According to LDA, wurtzite AlN with 8.33% Mg and 8.33% Ti on the cation sublattice ((0001) film at -1% biaxial strain, one quasi-random Al40Mg4Ti4N48 cell) (remark: the same calculation in r2SCAN+rVV10 missed its lab check) has a kt2 (electromechanical coupling) of 8.9 %.

At the HSE level, wurtzite AlN with Ga on 16.7% of the cation sites and La on 16.7% of the cation sites (stress-free, one quasi-random Al32Ga8La8N48 cell) (remark: the same calculation in r2SCAN+rVV10 missed its lab check) shows a kt2 (electromechanical coupling) of 3.6 %.

According to HSE, wurtzite AlN with La on 25% of the cation sites (stress-free, one quasi-random Al36La12N48 cell) (remark: the same calculation in r2SCAN+rVV10 missed its lab check) has a kt2 (electromechanical coupling) of 3.3 %.

At the r²SCAN level, wurtzite GaN with 4.17% Zn and 2.08% Ta on the cation sublattice (stress-free, one quasi-random Ga45Zn2TaN48 cell) (remark: not checked against measurements) shows a kt2 (electromechanical coupling) of 1.5 %.

According to HSE, wurtzite AlN with 4.17% Fe on the cation sublattice (stress-free, one quasi-random Al46Fe2N48 cell) (remark: the same calculation in r2SCAN+rVV10 missed its lab check) has a kt2 (electromechanical coupling) of 6.7 %.

According to HSE, wurtzite AlN with 25% Lu on the cation sublattice (stress-free, one quasi-random Al36Lu12N48 cell) (remark: the same calculation in r2SCAN+rVV10 missed its lab check) has a kt2 (electromechanical coupling) of 13.4 %.

According to GGA-PBEsol, wurtzite GaN with Sr on 25% of the cation sites and Hf on 25% of the cation sites (stress-free, one quasi-random Ga24Sr12Hf12N48 cell) (remark: not checked against measurements) has a kt2 (electromechanical coupling) of 10.8 %.

According to r2SCAN+rVV10, wurtzite GaN with 4.17% Li and 8.33% Zr on the cation sublattice (stress-free, one quasi-random Ga42Zr4Li2N48 cell) (remark: not checked against measurements) has a kt2 (electromechanical coupling) of 3.3 %.

At the GGA-PBEsol level, wurtzite AlN with 16.7% Zn and 16.7% Si on the cation sublattice ((0001) film at -1% biaxial strain, one quasi-random Al32Zn8Si8N48 cell) (remark: the same calculation in r2SCAN+rVV10 missed its lab check) shows a kt2 (electromechanical coupling) of 3.3 %.

At the GGA-PBEsol level, Mg-substituted wurtzite Al0.75Sc0.25N, 6.25% on cation sites, with 2.08% of N sites vacant to compensate (stress-free, one quasi-random Al33Sc12Mg3N47 cell) (remark: the same calculation in r2SCAN+rVV10 missed its lab check) shows a kt2 (electromechanical coupling) of 21.6 %.

At the r2SCAN+rVV10 level, wurtzite AlN with 16.7% Ca and 16.7% Si on the cation sublattice ((0001) film at -2% biaxial strain, one quasi-random Al32Ca8Si8N48 cell) (remark: this method missed its lab check; functionals disagree widely) shows a kt2 (electromechanical coupling) of 1.3 %.

At the r²SCAN level, wurtzite AlN with Ca on 8.33% of the cation sites and Ti on 8.33% of the cation sites ((0001) film at +3% biaxial strain, one quasi-random Al40Ca4Ti4N48 cell) (remark: the same calculation in r2SCAN+rVV10 missed its lab check) shows a kt2 (electromechanical coupling) of 19.2 %.

According to r2SCAN+rVV10, wurtzite AlN with 6.25% Zn and 2.08% Mo on the cation sublattice (stress-free, one quasi-random Al44Zn3MoN48 cell) (remark: this method missed its lab check) has a kt2 (electromechanical coupling) of 6.9 %.

According to r2SCAN+rVV10, wurtzite AlN with 16.7% Y on the cation sublattice, the Y atoms occupying only every other basal plane (stress-free, Al40Y8N48 cell) (remark: this method missed its lab check) has a kt2 (electromechanical coupling) of 8.3 %.

According to LDA, wurtzite AlN with 16.7% Mg and 16.7% Zr on the cation sublattice ((0001) film at -1% biaxial strain, one quasi-random Al32Mg8Zr8N48 cell) (remark: the same calculation in r2SCAN+rVV10 missed its lab check) has a kt2 (electromechanical coupling) of 15.7 %.

At the r2SCAN+rVV10 level, wurtzite-phase Ga0.75Sc0.25N in which 4.17% vacancies on the cation sublattice are compensated by 4.17% vacancies on the nitrogen sublattice (stress-free, one quasi-random Ga34Sc12N46 cell) (remark: not checked against measurements) shows a kt2 (electromechanical coupling) of 2.2 %.

According to r²SCAN, wurtzite GaN with 8.33% In on the cation sublattice ((0001) film at -1% biaxial strain, one quasi-random Ga44In4N48 cell) (remark: not checked against measurements) has a kt2 (electromechanical coupling) of 1.2 %.

At the LDA level, wurtzite GaN with 16.7% Mg and 16.7% Ti on the cation sublattice ((0001) film at -2% biaxial strain, one quasi-random Ga32Mg8Ti8N48 cell) (remark: not checked against measurements) shows a kt2 (electromechanical coupling) of 1.7 %.

According to LDA, wurtzite Al0.75Sc0.25N carrying Hf on the cation sublattice at 4.17% site occupancy and C on the anion sublattice at 4.17% site occupancy (stress-free, one quasi-random Al34Sc12Hf2C2N46 cell) (remark: the same calculation in r2SCAN+rVV10 missed its lab check) has a kt2 (electromechanical coupling) of 23.4 %.

At the GGA-PBEsol level, wurtzite AlN with 16.7% Mg and 16.7% Hf on the cation sublattice ((0001) film at +3% biaxial strain, one quasi-random Al32Mg8Hf8N48 cell) (remark: the same calculation in r2SCAN+rVV10 missed its lab check) shows a kt2 (electromechanical coupling) of 43.6 %.

According to r²SCAN, w-AlN ((0001) film at 0% biaxial strain) (remark: the same calculation in r2SCAN+rVV10 missed its lab check) has a kt2 (electromechanical coupling) of 6.5 %.

According to r²SCAN, wurtzite GaN with Ca on 4.17% of the cation sites and Nb on 2.08% of the cation sites (stress-free, one quasi-random Ga45Ca2NbN48 cell) (remark: not checked against measurements) has a kt2 (electromechanical coupling) of 1.8 %.

According to r²SCAN, wurtzite GaN with 8.33% Sc on the cation sublattice ((0001) film at +1% biaxial strain, one quasi-random Ga44Sc4N48 cell) (remark: not checked against measurements) has a kt2 (electromechanical coupling) of 3.5 %.

According to r2SCAN+rVV10, wurtzite Al0.75Sc0.25N with 8.33% B on the cation sublattice ((0001) film at -2% biaxial strain, one quasi-random Al32Sc12B4N48 cell) (remark: this method missed its lab check) has a kt2 (electromechanical coupling) of 9.0 %.